[HSE06 ΔSCF on r2SCAN+rVV10 geometries] pristine monoclinic HfO2(-111), I atom (bonded to 2 Hf of the surface) of reacted TiI4 (split into I3Ti (on Hf and O) and I (on Hf)), coverage = 0.76/nm2 (remark: its lab check passed, but had no case like this; other products may be lower): core-level I 3d5/2 binding energy (from the vacuum level of the adsorbate-free surface, calibrated to one measured line) = 624.07 eV
[r2SCAN ΔSCF on r2SCAN+rVV10 geometries] clean TiN(100), I atom (bonded to Ti of the surface) of reacted HI (split into I (on Ti) and H (on Ti)), coverage = 0.86/nm2 (remark: its lab check passed, but had no case like this; other products may be lower): core-level I 3d5/2 binding energy (from the Fermi level, calibrated to one measured line) = 619.01 eV
[r2SCAN ΔSCF on r2SCAN+rVV10 geometries] (0001) face of wurtzite-structure ZnO after hydroxylation, carrying 5.6 OH bridges per nm², I atom (bonded to Si; accepting an H bond from O) of intact adsorbed SiH2I2, coverage = 0.92/nm2 (remark: its lab check passed, but had no case like this; the slab has an unscreened polarization field; the slab's own field lowers the top's lines by roughly 0.2 eV against the substrate's; at best metastable, as a reacted form is lower; a bond of the surface opens): core-level I 3d5/2 binding energy (from the vacuum level of the adsorbate-free surface, calibrated to one measured line) = 621.81 eV
[PBEsol ΔSCF on r2SCAN+rVV10 geometries] Ir(111), with a quarter layer of O in fcc hollows (2×2), I atom (bonded to Ti, and to Ir of the surface) of intact adsorbed TiI4, coverage 0.98 per nm² (remark: its lab check passed, but had no case like this; at best metastable, as a reacted form is lower; a bond of the surface opens): core-level I 3d5/2 binding energy (from the Fermi level, calibrated to one measured line) = 618.92 eV